Simulation summary

* amorphous ternary oxide containing indium and zinc in a mole ratio of 1 to 1, O atom (bonded to 1 In and 2 Zn; 2.63 Å from the defect) at interstitial H (charge -1; as a hydroxyl; nearest metals Zn at 2.6 Å, Zn at 2.6 Å, In at 2.7 Å, In at 2.7 Å and Zn at 3.0 Å): HSE06 on r2SCAN geometries (remark: such values missed their lab check; a learned potential made the glass; it may ionize in a larger cell; metals trap two of the electrons, and in HSE06 such forms are almost never as stable as charge +1; includes a lasting rearrangement of the glass) ¹⁷O C_Q 4.83 MHz
* amorphous ternary oxide containing gallium and zinc in a mole ratio of 2 to 1, O atom (bonded to 2 Ga and 1 Zn; 3.39 Å from the defect) at interstitial H (charge -1; as H on metal; nearest metals Ga at 1.6 Å, Zn at 2.5 Å, Zn at 3.0 Å, Zn at 3.1 Å and Zn at 3.2 Å): LAK on r2SCAN geometries (remark: such values missed their lab check; a learned potential made the glass; usually not the lowest form at this charge) ¹⁷O C_Q 4.52 MHz
* amorphous In-Ga-Zn oxide (In:Ga:Zn = 1:4:1), O atom (bonded to 1 In and 2 Ga; 2.96 Å from the defect) (the higher in coupling of 2 such) at an O vacancy (charge +2; the missing O was bonded to 1 In, 2 Ga and 1 Zn; nearest metals In at 2.4 Å, Ga at 2.5 Å, Zn at 2.7 Å, Ga at 2.8 Å and Zn at 3.2 Å): HSE06 on r2SCAN geometries (remark: such values missed their lab check; a learned potential made the glass; includes a lasting rearrangement of the glass) ¹⁷O C_Q 6.53 MHz
* amorphous In-Ga-Zn oxide (In:Ga:Zn = 5:1:3), O atom (bonded to 3 In and 1 Zn; 3.87 Å from the defect) at interstitial H (charge -1; as a hydroxyl; nearest metals In at 2.5 Å, In at 2.6 Å, In at 2.6 Å, Ga at 2.7 Å and Zn at 3.0 Å): HSE06 on r2SCAN geometries (remark: such values missed their lab check; a learned potential made the glass; it may ionize in a larger cell; metals trap two of the electrons, and in HSE06 such forms are almost never as stable as charge +1; the sign means little, as η is near 1) ¹⁷O C_Q 2.28 MHz
* amorphous In-Zn oxide (In:Zn = 1:2), O atom (of a hydroxyl; neighbours Zn at 1.97 Å (which has 4 O), Zn at 2.19 Å (5 O); H at 0.976 Å; 0.98 Å from the defect) at interstitial H (charge -1; as a hydroxyl; nearest metals Zn at 2.4 Å, Zn at 2.5 Å, Zn at 2.5 Å, Zn at 2.5 Å and In at 3.1 Å): r2SCAN (remark: such values missed their lab check; a learned potential made the glass; it may ionize in a larger cell; metals trap two of the electrons, and in HSE06 such forms are almost never as stable as charge +1; includes a lasting rearrangement of the glass) ¹⁷O C_Q -5.44 MHz, EFG tensor asymmetry 0.69
* amorphous ternary oxide containing indium and gallium in a mole ratio of 1 to 5, O atom (bonded to 4 Ga; 3.86 Å from the defect) at interstitial H (charge -1; as H on metal; nearest metals Ga at 1.5 Å, Ga at 2.7 Å, Ga at 2.8 Å, Ga at 2.9 Å and Ga at 3.1 Å): r2SCAN (remark: such values missed their lab check; a learned potential made the glass; usually not the lowest form at this charge) ¹⁷O C_Q 2.54 MHz, EFG tensor asymmetry 0.42
* amorphous multicomponent oxide with In, Ga and Zn cations in a mole ratio of 3:2:1, O atom (bonded to 2 In, 1 Ga and 1 Zn at 1.89 to 2.19 Å), defect-free, quenched sample 3: r2SCAN (remark: such values missed their lab check; a learned potential made the glass) ¹⁷O C_Q 1.69 MHz, EFG tensor asymmetry 0.28
* amorphous Ga-Zn oxide (Ga:Zn = 5:1), O atom (bonded to 2 Ga and 1 Zn; 3.14 Å from the defect) at interstitial H (charge -1; as H on metal; nearest metals Ga at 1.6 Å, Ga at 1.7 Å, Ga at 2.8 Å, Ga at 3.0 Å and Ga at 3.1 Å): HSE06 on r2SCAN geometries (remark: such values missed their lab check; a learned potential made the glass; usually not the lowest form at this charge) ¹⁷O C_Q 6.34 MHz
* InGaZnO4 (amorphous, low density, 4.75 g/cm³), O atom (of a hydroxyl; neighbours Ga at 1.88 Å (which has 4 O), In at 2.14 Å (4 O); H at 0.967 Å; 0.97 Å from the defect) at two interstitial H from a split H2 (charge 0; as one H on metal and a hydroxyl; the metals nearest to either H are Zn at 1.9 Å, In at 1.9 Å, Ga at 2.4 Å, In at 2.5 Å and Zn at 3.2 Å): HSE06 on r2SCAN geometries (remark: such values missed their lab check; a learned potential made the glass) ¹⁷O C_Q 7.72 MHz, EFG tensor asymmetry 0.69
* amorphous ternary oxide containing indium and gallium in a mole ratio of 2 to 1, O atom (bonded to 3 In and 1 Ga; 3.18 Å from the defect) at an O vacancy (charge +2; the missing O was bonded to 4 In; nearest metals In at 2.2 Å, In at 2.4 Å, In at 2.6 Å, In at 2.7 Å and In at 3.5 Å): LAK on r2SCAN geometries (remark: such values missed their lab check; a learned potential made the glass) ¹⁷O C_Q -2.35 MHz
* amorphous form of In2O3, O atom (bonded to 3 In; 3.35 Å from the defect) at interstitial H (charge -1; as H on metal; nearest metals In at 1.8 Å, In at 2.0 Å, In at 3.1 Å, In at 3.2 Å and In at 3.2 Å): HSE06 on r2SCAN geometries (remark: such values missed their lab check; a learned potential made the glass; usually not the lowest form at this charge) ¹⁷O C_Q 6.05 MHz
* amorphous multicomponent oxide with In, Ga and Zn cations in a mole ratio of 2:3:1, O atom (bonded to 1 In, 1 Ga and 2 Zn; 3.90 Å from the defect) at interstitial H (charge -1; as a hydroxyl; nearest metals Ga at 2.6 Å, Ga at 2.6 Å, Ga at 2.8 Å, Ga at 3.4 Å and Zn at 3.4 Å): HSE06 on r2SCAN geometries (remark: such values missed their lab check; a learned potential made the glass; it may ionize in a larger cell; metals trap two of the electrons, and in HSE06 such forms are almost never as stable as charge +1) ¹⁷O C_Q -1.23 MHz
* amorphous multicomponent oxide with In, Ga and Zn cations in a mole ratio of 2:1:1, O atom (bonded to 1 In and 2 Ga; 3.02 Å from the defect) at an O vacancy (charge 0; the missing O was bonded to 3 In and 1 Zn; nearest metals In at 1.8 Å, Zn at 2.1 Å, In at 2.3 Å, In at 2.3 Å and Ga at 3.3 Å): LAK on r2SCAN geometries (remark: such values missed their lab check; a learned potential made the glass; the sign means little, as η is near 1) ¹⁷O C_Q -4.78 MHz
* amorphous ternary oxide containing indium and zinc in a mole ratio of 2 to 1, O atom (bonded to 3 In and 1 Zn; 3.42 Å from the defect) at interstitial H (charge -1; as H on metal; nearest metals Zn at 1.7 Å, In at 1.9 Å, Zn at 2.8 Å, Zn at 3.0 Å and Zn at 3.4 Å): HSE06 on r2SCAN geometries (remark: such values missed their lab check; a learned potential made the glass; usually not the lowest form at this charge; includes a lasting rearrangement of the glass; the sign means little, as η is near 1) ¹⁷O C_Q 2.86 MHz
* amorphous ternary oxide containing gallium and zinc in a mole ratio of 1 to 1, O atom (bonded to 1 Ga and 2 Zn; 3.11 Å from the defect) at an O vacancy holding one H (charge +1; as H on metal; the missing O was bonded to 1 Ga and 2 Zn; nearest metals Ga at 1.7 Å, Zn at 2.0 Å, Zn at 2.2 Å, Zn at 2.9 Å and Zn at 3.8 Å): LAK on r2SCAN geometries (remark: such values missed their lab check; a learned potential made the glass) ¹⁷O C_Q 3.35 MHz
* amorphous In-Zn oxide (In:Zn = 1:5), O atom (bonded to 2 In and 2 Zn; to 2 In and 1 Zn without the defect; 2.50 Å from the defect) at interstitial H (charge +1; as a hydroxyl; nearest metals Zn at 2.4 Å, Zn at 2.4 Å, Zn at 2.5 Å, Zn at 2.8 Å and Zn at 2.8 Å): HSE06 on r2SCAN geometries (remark: such values missed their lab check; a learned potential made the glass) ¹⁷O C_Q -3.09 MHz
* amorphous form of Ga2O3, O atom (bonded to 3 Ga at 1.87 to 1.92 Å) (the lower in coupling of 2 such), defect-free, quenched sample 8: HSE06 on r2SCAN geometries (remark: such values missed their lab check; a learned potential made the glass) ¹⁷O C_Q 4.14 MHz
* amorphous multicomponent oxide with In, Ga and Zn cations in a mole ratio of 10:1:1, O atom (bonded to 3 In; to 4 In without the defect; 2.92 Å from the defect) at an O vacancy (charge +2; the missing O was bonded to 3 In and 1 Ga; nearest metals Ga at 2.2 Å, In at 2.3 Å, In at 2.8 Å and Ga at 3.9 Å): LAK on r2SCAN geometries (remark: such values missed their lab check; a learned potential made the glass; includes a lasting rearrangement of the glass) ¹⁷O C_Q -3.82 MHz
* amorphous multicomponent oxide with In, Ga and Zn cations in a mole ratio of 1:2:1, O atom (bonded to 1 In, 1 Ga and 1 Zn; 2.54 Å from the defect) at interstitial H (charge -1; as H on metal; nearest metals Zn at 1.6 Å, Ga at 1.9 Å, Ga at 3.0 Å, Ga at 3.1 Å and Ga at 3.2 Å): HSE06 on r2SCAN geometries (remark: such values missed their lab check; a learned potential made the glass; usually not the lowest form at this charge) ¹⁷O C_Q 5.15 MHz
* amorphous ternary oxide containing gallium and zinc in a mole ratio of 1 to 5, O atom (bonded to 2 Ga and 1 Zn; 2.56 Å from the defect) at an O vacancy (charge 0; the missing O was bonded to 1 Ga and 3 Zn; nearest metals Ga at 1.6 Å, Zn at 1.7 Å, Zn at 2.6 Å, Zn at 2.8 Å and Ga at 3.2 Å): HSE06 on r2SCAN geometries (remark: such values missed their lab check; a learned potential made the glass) ¹⁷O C_Q 4.64 MHz
* amorphous ternary oxide containing indium and zinc in a mole ratio of 5 to 1, O atom (bonded to 2 In and 2 Zn; 3.18 Å from the defect) at interstitial H (charge -1; as H on metal; nearest metals In at 1.9 Å, In at 2.0 Å, In at 2.9 Å, In at 3.1 Å and In at 3.3 Å): HSE06 on r2SCAN geometries (remark: such values missed their lab check; a learned potential made the glass; usually not the lowest form at this charge; includes a lasting rearrangement of the glass) ¹⁷O C_Q 3.87 MHz
* amorphous multicomponent oxide with In, Ga and Zn cations in a mole ratio of 1:3:2, O atom (bonded to 1 In, 1 Ga and 1 Zn; 2.55 Å from the defect) at interstitial H (charge -1; as a hydroxyl; nearest metals Zn at 2.4 Å, Zn at 2.4 Å, Zn at 2.4 Å, Ga at 2.6 Å and In at 2.7 Å): r2SCAN (remark: such values missed their lab check; a learned potential made the glass; metals trap two of the electrons, and in HSE06 such forms are almost never as stable as charge +1; includes a lasting rearrangement of the glass) ¹⁷O C_Q 5.33 MHz, EFG tensor asymmetry 0.25
* amorphous In-Ga-Zn oxide (In:Ga:Zn = 5:1:6), O atom (bonded to 2 In, 1 Ga and 1 Zn at 1.88 to 2.25 Å), defect-free, quenched sample 6: r2SCAN (remark: such values missed their lab check; a learned potential made the glass; the sign means little, as η is near 1) ¹⁷O C_Q 1.80 MHz, EFG tensor asymmetry 1
* amorphous ternary oxide containing indium and gallium in a mole ratio of 1 to 1, O atom (bonded to 2 In and 2 Ga; to 1 In and 2 Ga without the defect; 3.36 Å from the defect) at interstitial H (charge -1; as H on metal; nearest metals Ga at 1.6 Å, In at 2.0 Å, Ga at 2.7 Å, In at 2.7 Å and Ga at 3.3 Å): r2SCAN (remark: such values missed their lab check; a learned potential made the glass; usually not the lowest form at this charge) ¹⁷O C_Q 4.48 MHz, EFG tensor asymmetry 0.52
* amorphous In-Ga-Zn oxide (In:Ga:Zn = 3:1:1), O atom (bonded to 3 In at 2.06 to 2.08 Å), defect-free, quenched sample 5: r2SCAN (remark: such values missed their lab check; a learned potential made the glass) ¹⁷O C_Q 3.14 MHz, EFG tensor asymmetry 0.57
* amorphous ternary oxide containing indium and gallium in a mole ratio of 1 to 2, O atom (bonded to 1 In and 2 Ga; 3.98 Å from the defect) at interstitial H (charge -1; as a hydroxyl; nearest metals Ga at 2.4 Å, In at 2.6 Å, Ga at 2.7 Å, Ga at 2.8 Å and Ga at 3.1 Å): r2SCAN (remark: such values missed their lab check; a learned potential made the glass; metals trap two of the electrons, and in HSE06 such forms are almost never as stable as charge +1; includes a lasting rearrangement of the glass) ¹⁷O C_Q 4.89 MHz, EFG tensor asymmetry 0.48
* amorphous In-Ga-Zn oxide (In:Ga:Zn = 2:1:2), O atom (neighbours Ga at 1.81 Å (which has 4 O), Zn at 2.01 Å (3 O), In at 2.43 Å (6 O), In at 2.51 Å (6 O); 3.15 Å from the defect) at an O vacancy (charge 0; the missing O was bonded to 3 In and 1 Zn; nearest metals In at 1.7 Å, Zn at 1.8 Å, In at 2.1 Å, In at 2.6 Å and Zn at 3.5 Å): r2SCAN (remark: such values missed their lab check; a learned potential made the glass) ¹⁷O C_Q -2.92 MHz, EFG tensor asymmetry 0.72
* amorphous In-Ga oxide (In:Ga = 3:1), O atom (bonded to 3 In and 1 Ga; 3.26 Å from the defect) at interstitial H (charge +1; as a hydroxyl; nearest metals In at 2.4 Å, In at 2.6 Å, In at 2.6 Å, In at 2.8 Å and In at 2.9 Å): LAK on r2SCAN geometries (remark: such values missed their lab check; a learned potential made the glass) ¹⁷O C_Q -2.18 MHz
* amorphous multicomponent oxide with In, Ga and Zn cations in a mole ratio of 1:1:4, O atom (bonded to 4 Zn at 1.91 to 2.06 Å), defect-free, quenched sample 6: r2SCAN (remark: such values missed their lab check; a learned potential made the glass) ¹⁷O C_Q 1.75 MHz, EFG tensor asymmetry 0.41
* amorphous multicomponent oxide with In, Ga and Zn cations in a mole ratio of 2:1:3, O atom (bonded to 4 Zn; 3.24 Å from the defect) at interstitial H (charge -1; as H on metal; nearest metals Zn at 1.6 Å, In at 1.9 Å, In at 3.1 Å, In at 3.3 Å and Zn at 3.5 Å): LAK on r2SCAN geometries (remark: such values missed their lab check; a learned potential made the glass; usually not the lowest form at this charge) ¹⁷O C_Q -0.99 MHz
* amorphous multicomponent oxide with In, Ga and Zn cations in a mole ratio of 4:1:1, O atom (bonded to 3 In and 1 Zn; 2.88 Å from the defect) at an O vacancy holding one H (charge -1; as H on metal; the missing O was bonded to 3 In; nearest metals In at 2.0 Å, In at 2.1 Å, In at 2.3 Å, In at 3.1 Å and In at 3.3 Å): LAK on r2SCAN geometries (remark: such values missed their lab check; a learned potential made the glass; metals trap two of the electrons, and in HSE06 such forms are almost never as stable as charge +1; includes a lasting rearrangement of the glass) ¹⁷O C_Q -2.05 MHz